compound; space group; theory; result
SrCu2Al2; I4/mmm, No. 139; DFT (r2SCAN); "zz component of the Sr electric-field-gradient tensor in its principal axis system 2.36 ×10²¹ V/m²; electric field gradient asymmetry η at the strontium nucleus 0.00; size of the Sr NMR quadrupolar coupling C_Q 17.4 MHz; highest Sr NQR frequency 2.90 MHz; zz component of the Cu electric-field-gradient tensor in its principal axis system -0.42 ×10²¹ V/m²; electric field gradient asymmetry η at the copper nucleus 0.00"
Sr4Pt3Cu; Pmm2, No. 25; DFT (r2SCAN); "zz component of the Cu electric-field-gradient tensor in its principal axis system 4.54 ×10²¹ V/m²; electric field gradient asymmetry η at the copper nucleus 0.90; size of the Cu NMR quadrupolar coupling C_Q 24.2 MHz; highest Cu NQR frequency 13.6 MHz"
GaGeMoO6; P42nm, No. 102; r2SCAN+U; "zz component of the Ga electric-field-gradient tensor in its principal axis system 2.62 ×10²¹ V/m²; electric field gradient asymmetry η at the gallium nucleus 0.54; size of the Ga NMR quadrupolar coupling C_Q 10.8 MHz; highest Ga NQR frequency 5.68 MHz; zz component of the Ge electric-field-gradient tensor in its principal axis system 2.71 ×10²¹ V/m²; electric field gradient asymmetry η at the germanium nucleus 0.41"
La2MgMnSe5; Cmc21, No. 36; DFT (r2SCAN); "zz component of the Mg electric-field-gradient tensor in its principal axis system -0.73 ×10²¹ V/m²; electric field gradient asymmetry η at the magnesium nucleus 0.51; size of the Mg NMR quadrupolar coupling C_Q 3.52 MHz; highest Mg NQR frequency 1.01 MHz; zz component of the Mn electric-field-gradient tensor in its principal axis system 4.35 ×10²¹ V/m²; electric field gradient asymmetry η at the manganese nucleus 0.11"
CaZn4Si3; P4/mmm, No. 123; DFT (r2SCAN); "zz component of the Ca electric-field-gradient tensor in its principal axis system 0.81 ×10²¹ V/m²; electric field gradient asymmetry η at the calcium nucleus 0.00; size of the Ca NMR quadrupolar coupling C_Q 0.804 MHz; highest Ca NQR frequency 0.172 MHz; zz component of the Zn electric-field-gradient tensor in its principal axis system -1.31 ×10²¹ V/m²; electric field gradient asymmetry η at the zinc nucleus 0.88"
Y2NiAuGa4; Amm2, No. 38; DFT (r2SCAN); "zz component of the Ni electric-field-gradient tensor in its principal axis system 3.26 ×10²¹ V/m²; electric field gradient asymmetry η at the nickel nucleus 0.94; size of the Ni NMR quadrupolar coupling C_Q 12.8 MHz; highest Ni NQR frequency 7.26 MHz"
NdRhIn; P-62m; DFT (r2SCAN); "zz component of the In electric-field-gradient tensor in its principal axis system 2.83 ×10²¹ V/m²; electric field gradient asymmetry η at the indium nucleus 0.39; size of the In NMR quadrupolar coupling C_Q 52.9 MHz; highest In NQR frequency 8.70 MHz"
SrLaAuTeSe2; Cmcm; r2SCAN+rVV10; "zz component of the Sr electric-field-gradient tensor in its principal axis system -2.92 ×10²¹ V/m²; electric field gradient asymmetry η at the strontium nucleus 0.11; size of the Sr NMR quadrupolar coupling C_Q 21.5 MHz; highest Sr NQR frequency 3.58 MHz; zz component of the La electric-field-gradient tensor in its principal axis system 3.78 ×10²¹ V/m²; electric field gradient asymmetry η at the lanthanum nucleus 0.30"
ordered Hf1.5Zr0.5Au; P4mm, No. 99; DFT (r2SCAN); "zz component of the Zr electric-field-gradient tensor in its principal axis system -0.41 ×10²¹ V/m²; electric field gradient asymmetry η at the zirconium nucleus 0.00; size of the Zr NMR quadrupolar coupling C_Q 1.73 MHz; highest Zr NQR frequency 0.520 MHz"
La2Ni3PdGa2; P3m1, No. 156; DFT (r2SCAN); "zz component of the Pd electric-field-gradient tensor in its principal axis system 10.3 ×10²¹ V/m²; electric field gradient asymmetry η at the palladium nucleus 0.00; size of the Pd NMR quadrupolar coupling C_Q 164 MHz; highest Pd NQR frequency 49.2 MHz"
CaCoGa5; P4/mmm; DFT (r2SCAN); "zz component of the Ca electric-field-gradient tensor in its principal axis system 0.19 ×10²¹ V/m²; electric field gradient asymmetry η at the calcium nucleus 0.00; size of the Ca NMR quadrupolar coupling C_Q 0.184 MHz; highest Ca NQR frequency 0.039 MHz; zz component of the Co electric-field-gradient tensor in its principal axis system -0.97 ×10²¹ V/m²; electric field gradient asymmetry η at the cobalt nucleus 0.00"
CaIn2TiO6; R3, No. 146; DFT (r2SCAN); "zz component of the Ca electric-field-gradient tensor in its principal axis system 2.54 ×10²¹ V/m²; electric field gradient asymmetry η at the calcium nucleus 0.00; size of the Ca NMR quadrupolar coupling C_Q 2.51 MHz; highest Ca NQR frequency 0.537 MHz; zz component of the Ti electric-field-gradient tensor in its principal axis system 1.57 ×10²¹ V/m²; electric field gradient asymmetry η at the titanium nucleus 0.00"
KCeIn2Br6; R3, No. 146; r2SCAN+U; "zz component of the K electric-field-gradient tensor in its principal axis system 0.73 ×10²¹ V/m²; electric field gradient asymmetry η at the potassium nucleus 0.00; size of the K NMR quadrupolar coupling C_Q 1.06 MHz; highest K NQR frequency 0.530 MHz"
NiRu3Ga4; Pmmm; DFT (r2SCAN); "zz component of the Ni electric-field-gradient tensor in its principal axis system -1.11 ×10²¹ V/m²; electric field gradient asymmetry η at the nickel nucleus 0.07; size of the Ni NMR quadrupolar coupling C_Q 4.36 MHz; highest Ni NQR frequency 2.18 MHz"
RbTlWCl6; P-31c, No. 163; r2SCAN+U+rVV10; "zz component of the W electric-field-gradient tensor in its principal axis system 31.5 ×10²¹ V/m²; electric field gradient asymmetry η at the tungsten nucleus 0.00; zz component of the Cl electric-field-gradient tensor in its principal axis system 12.9 ×10²¹ V/m²; electric field gradient asymmetry η at the chlorine nucleus 0.25; size of the Cl NMR quadrupolar coupling C_Q 25.5 MHz; highest Cl NQR frequency 12.9 MHz"
Ti3CS3; P21/m; DFT (r2SCAN); "zz component of the C electric-field-gradient tensor in its principal axis system -0.21 ×10²¹ V/m²; electric field gradient asymmetry η at the carbon nucleus 0.79"